AlBAs2 (space group I212121) (-3% uniaxial strain along [001], other dimensions held) was studied in PBEsol+D3(BJ), where its theoretical band gap equals 0.54 eV. h-boron nitride (ε = +3% along [11̄00], all other strain components zero) was studied in GW (G0W0@PBE), where its theoretical band gap equals 4.87 eV. In the lab, unstrained BN (hexagonal (α-BN), P63/mmc) shows a band gap of 6.0 eV (approximate). InBN2 (space group R3m) was studied in GW (G0W0@PBE), where its theoretical band gap equals 1.65 eV. PtSSe (space group No. 156) (ε = +2% along [11̄00], all other strain components zero) was studied in optB88-vdW, where its theoretical band gap equals 0.00 eV. Within r2SCAN, Sc2Ge2Te5 (space group P-3m1) (P-3m1 order with 0% unlike pairs) is found to have a theoretical band gap of 0.00 eV. beta-silicon nitride (space group No. 176) was studied in PBE, where its theoretical band gap equals 4.25 eV. As measured, Si3N4 (amorphous) has a band gap of 5.0 eV (approximate value). Tl₂Al₂SSe₃ (space group No. 156) was studied in PBE+D3(BJ), where its theoretical band gap equals 0.67 eV. Ta₂WSi₃ (space group No. 63) was studied in r²SCAN+D3(BJ), where its theoretical band gap equals 0.00 eV.